DFT results

monoclinic HfO2, carbon dopant on an oxygen site (C_{O}), Wyckoff position 4e, coordinated by 3 Hf and 1 O at an average distance of 2.19 Å / DD-RSH-CAM (remark: this charge state isn't settled) / nearest-neighbour distance d_NN of C (neighbour: O), charge +6: 1.25 Å / distance of the C atom from the lattice site, charge +6: 2.43 Å
ceria (CeO2), carbon dopant on an oxygen site (C_{O}) / DD-RSH-CAM (remark: this charge state isn't settled) / nearest-neighbour distance d_NN of C (neighbour: O), charge +6: 1.27 Å / distance of the C atom from the lattice site, charge +6: 1.34 Å / nearest-neighbour distance d_NN of C (neighbour: O), charge +4: 1.28 Å / distance of the C atom from the lattice site, charge +4: 0.86 Å / nearest-neighbour distance d_NN of C (neighbour: O), charge +1: 1.27 Å / distance of the C atom from the lattice site, charge +1: 0.55 Å
m-ZrO2, carbon in an interstitial position (C_{i}) / DFT-HSE06 / nearest-neighbour distance d_NN of C (neighbour: O), charge -2: 1.38 Å